Simulation summary

| formula | symmetry | theory | RPA energy difference ΔE = E(AFM) − E(FM) [meV per magnetic atom] | RPA cation–anion–cation exchange constant [meV] |
|---|---|---|---|---|
| NiVF<sub>6</sub> | No. 148 | the RPA on the spins' coupling (on r2SCAN+U's orbitals) | -7 | -3.6 |